First-principles data

## Cd3Pd2La (space group P6/mmm)
PBEsol results
E_f: -0.49 eV/atom

## Ni3GeO5 (space group C2/m)
r2SCAN+U results
volume per atom: 10.0 Å3/atom

## Ti3N (space group R-3c)
r2SCAN results
majority-minus-minority spin polarisation of the current: 0.00 %
ω_p,min over all directions: 2.40 eV
highest Drude plasma frequency along any direction: 3.35 eV
resistivity–mean free path product: 15.5 10⁻¹⁶ Ω m²
ρλ along the best axis: 11.0 10⁻¹⁶ Ω m²
ρ × λ (worst-case axis): 19.5 10⁻¹⁶ Ω m²

## Sc4CN3 (space group Pm-3m)
r2SCAN results
rigidity modulus: 140 GPa
tensile modulus: 341 GPa

## TiRh2MgO6 (space group R3)
r2SCAN+U results
volume per atom: 10.4 Å3/atom

## V7MnFe16Ga4Al4 (space group I4/mmm)
r2SCAN results
volume per atom: 11.3 Å3/atom

## VBi2Te4 (space group R-3m)
HSE06 results
computed energy band gap: 1.15 eV

## (001) Pt3Te26 surface (space group C2/m)
r2SCAN+rVV10 results
γ_surf: 0.17 J/m^2